DFT results

| Formula | Symmetry | Functional | Remark | Enthalpy of formation [eV/atom] |
|---|---|---|---|---|
| BaAuCdGe$_{2}$ | I$\bar{4}$m2 | SCAN+rVV10 | - | -0.6 |
| In2B4N3P3 | C222 | PBEsol | - | -0.1 |
| YScTi | I4mm | r2SCAN | - | 0.2 |
| LaInSe$_{2}$ | R3m | SevenNet-l3i5 (machine-learned potential) | - | -1.3 |
| Ta$_{2}$MoSi$_{6}$ | C222 | PBEsol | - | -0.6 |
| Ta$_{3}$Ga | Pm$\bar{3}$n | HSE06 | - | -0.1 |
| Ba$_{3}$MgO$_{4}$ | Pmmm | HSE06 | - | -2.4 |
| Cs$_{2}$BiF$_{6}$ | P$\bar{3}$m1 | PBEsol | - | -2.5 |
| AgLa2Y | P4/mmm | r2SCAN | - | 0.0 |
| KRbLaBiSe$_{4}$ | P2/m | MS-B86bl | - | -1.3 |
| SrPt$_{2}$ZnAl | I$\bar{4}$m2 | MACE-MPA-0 (machine-learned potential) | - | -0.8 |
| In$_{4}$Al$_{2}$N$_{3}$Sb$_{3}$ | P3m1 | r2SCAN | - | 0.1 |
| NaLiSe | F-43m | r2SCAN | - | -1.3 |
| CaAuGe | P6$_{3}$/mmc | HSE06 | doubtful: it includes the strain energy of another functional's geometry | -0.6 |
| Cu$_{2}$ZnSiSe$_{2}$Te$_{2}$ | Fmm2 | PBEsol | - | -0.2 |
| V3Mo3Al2C4 | P3m1 | PBEsol | - | -0.3 |